Calculated properties

At the PBEsol on HSE06 geometries level, Ag_In in bixbyite In2O3 (charge +1, spin 1/2, on the In site with 6 O at a mean 2.18 Å, about Ci symmetry, nucleus: In with 6 O at 2.13 to 2.28 Å, 3.37 Å from the atom with the most spin, mean of 2 alike) (remark: the isotropic part lacks core polarization) shows an isotropic hyperfine coupling constant a_iso for ¹¹⁵In of -52.1 MHz and an axial hyperfine parameter b for indium-115 (with A∥ = a + 2b) of -0.56 MHz.